BaSc4Al5 (space group #123) | r²SCAN+rVV10 (remark: doubtful: it includes the strain energy of another functional's geometry) | heat of formation: -0.39 eV per atom
LaScPt2Zn(100) slab (space group #119), 8.1 Å thick film | HSEsol | calculated band-gap energy: 0.00 eV
Sc2Ni6Si, (0001) film, about 11 Å thick (on the ordered crystal's own axes), with Fe for the outermost Ni | DFT-HSE06 | electronic density of states near the Fermi level (within about 0.2 eV): 0.338 states/eV per atom | near-E_F spin polarization: -7.30 % | maximum atom-resolved spin moment: 3.030 μB
Sc3Ru2Cu (space group #123) | DFT-PBEsol | electronic density of states near the Fermi level (within about 0.4 eV): 0.555 states/eV per atom
Cu2CdGeS3Se (space group #8) | DFT-HSE06 | calculated max. energy gap near E_F: 1.449 eV | calculated electronic gap between occupied and empty levels: 1.449 eV
CrF5 (chromium pentafluoride) (space group #57), vanadium substituting for chromium, substituted fraction x = 1/4 | DFT-HSE06 (remark: doubtful) | calculated max. energy gap near E_F: 2.979 eV
TiCoPtAl (space group I-4m2), neutral Ti-on-Al antisite, 32-atom cell | DFT-r2SCAN (remark: doubtful: the cells may be in different spin or electronic states, so their differences needn't come from the stated change) | electronic density of states near the Fermi level (within about 0.4 eV): 0.528 states/eV per atom | total spin magnetic moment of the cell: 3.693 μB
La2AgSi (space group #11), neutral missing silver atom, calculated in a cell of 32 atoms | DFT-HSE06 | electronic density of states near the Fermi level (within about 0.4 eV): 0.767 states/eV per atom
ordered InTe0.5Se0.5 (space group #156), neutral missing selenium atom (site 1 of 2), 32-atom cell, chemical potentials of the pure elements | r²SCAN+D3(BJ) | formation energy: 3.01 eV
In3GaSe4 (space group Cm), sheet, 2 layers | HISS+SOC | CBM effective mass: 0.17 mₑ
K2NaInBr4 (space group P2/m), Pb substituting for In, 1 in 4 | DFT (LDA) | total spin magnetic moment of the cell: 1 μB | maximum atom-resolved spin moment: 0.269 μB
BeZn3Se4 (space group P-43m), Sb substituting for Zn, 1 in 12 | DFT-r2SCAN | avg. dopant–NN distance (4 neighbors): 2.793 Å | relative change in volume per atom: 3.153 %
Ag4Sn (space group #87) | DFT-PBEsol | electronic density of states near the Fermi level (within about 0.4 eV): 0.296 states/eV per atom
BaGaAl(11-20) slab (space group #187), 8.9 Å thick film | PBEsol+D3(BJ) | calculated band-gap energy: 0.00 eV
BaMgZn2Ga2(11-20) slab (space group #164), 6.6 Å thick film | DFT-r2SCAN | E_surf: 0.76 J/m²
Hf2CN (space group I41/amd) | rev-vdW-DF2 | electronic density of states near the Fermi level (within about 0.2 eV): 0.208 states/eV per atom
CdMo23Ir8 (space group #119) | OFR2 | electronic density of states near the Fermi level (within about 0.4 eV): 0.979 states/eV per atom
TaV2Mn3 (space group #123), neutral boron at an interstitial site, calculated in a cell of 24 atoms | DFT-r2SCAN | maximum host-atom displacement: 0.247 Å
NaLiTeF6 (space group #149) | DFT-r2SCAN | heat of formation: -2.55 eV per atom
Ni3AuIn2 (space group #187), neutral missing indium atom (9-fold site), calculated in a cell of 36 atoms | DFT-r2SCAN | mean radial shift ⟨Δr⟩ of the defect's first neighbours (negative if inward): -0.051 Å | maximum host-atom displacement: 0.120 Å
NbVIr6 (space group #187) | DFT-HSE06 | mean atomic volume: 14.1 Å³ per atom
Ti6C5F (space group #12), neutral missing carbon atom (site 3 of 3), calculated in a cell of 36 atoms | DFT-r2SCAN | electronic density of states near the Fermi level (within about 0.4 eV): 0.321 states/eV per atom
In5GaP4As2 (space group #115) | DD-PBE0 | calculated max. energy gap near E_F: 0.709 eV | calculated electronic gap between occupied and empty levels: 0.709 eV
ordered Ta0.5Nb0.5Cl3Br (space group #5) | OFR2 (remark: doubtful: it includes the strain energy of another functional's geometry) | heat of formation: -1.41 eV per atom
Au8Al (space group C2/m) | DFT-PBEsol | mean atomic volume: 16.8 Å³ per atom
ordered In0.4Al0.6P (space group #8), zinc substituting for aluminum (site 2 of 3), substituted fraction x = 1/9 | LMBJ | calculated max. energy gap near E_F: 2.275 eV | calculated electronic gap between occupied and empty levels: 0.000 eV
V11Ir (space group Immm), (001) surface, 18.7 Å film | DFT-HSE06 | calculated band-gap energy: 0.00 eV
ordered Cd0.875Hg0.125S0.875Se0.125 (space group #160), neutral missing sulfur atom (site 1 of 7), 48-atom cell, chemical potentials of the pure elements | DFT-PBEsol | formation energy: 2.74 eV
Mg6YAg4 (space group P-6m2), neutral Ag vacancy (9-fold site), 33-atom cell | DFT-HSE06 | electronic density of states near the Fermi level (within about 0.4 eV): 0.364 states/eV per atom
Li6UO6 (hexalithium uranate) (space group #166), (10-11) surface plane, 10.3 Å thick film | r²SCAN+SOC | E_surf: 0.52 J/m²
Na3LaCl6(11-20) slab (space group #148), 10.5 Å thick film | DFT-HSE06 | calculated direct band gap: 5.715 eV
Y3Ge2 (space group P4/mbm), (100) surface, 3.8 Å film | DFT-r2SCAN | work function Φ: 3.07 eV